Simulation summary

Q: What does DFT-PBEsol give for a (100) slab of Hf1 Ni2 Si2 [I4/mmm] (7.4 Å film)?
A: The surface energy is 2.53 J/m².

Q: What does DFT (r2SCAN) give for a (101) slab of Br4 I2 Rb2 Te1 [I4/m] (19.1 Å film)?
A: The surface energy is 0.07 J/m².

Task: estimate the PET-OMat-S (machine-learned potential) result for a (112̄0) slab of Hf1 N4 Ti2 Zr1 [R3̄m] (7.8 Å film).
Answer: surface energy 2.40 J/m²

Q: What does DFT (r2SCAN) give for a (010) slab of Ga2 Ge1 Sr2 [C2/m] (8.4 Å film)?
A: The surface energy is 0.78 J/m².